DFT results

Within PET-MAD (a learned potential, repeats: 2x2x1), silicon diffusion via Si⁰-Si²⁺-O at the model A SiO2/Si(001) interface (entry 9, Si-Si bond length 2.36 Å, Si-O-Si bond angle 138°) is found to have a formation energy referenced to the atom in crystalline Si of 4.18 eV.
Within HSE06, P migration along the Si³⁺–O–Si⁴⁺ bridge at the Si(110)/SiO2 interface (model B, across site 26, ∠Si–O–Si = 138°) is found to have a formation energy referenced to the atom in crystalline Si of 3.70 eV.